## ferroelectric orthorhombic hafnium oxide, magnesium replacing hafnium adjacent to tantalum replacing hafnium, charge 0, spin 1/2, about C1 symmetry, nucleus: Hf with 7 O at 2.01 to 2.24 Å, 2.24 Å from the atom with the most spin
r2SCAN on HSE06 geometries results
remark: this charge is never the stable one; the electron may be partly the host's own; the isotropic part lacks core polarization
isotropic hyperfine coupling constant of ¹⁷⁷Hf: -15.8 MHz
¹⁷⁷Hf anisotropic hyperfine parameter b (A∥ = a + 2b): -0.63 MHz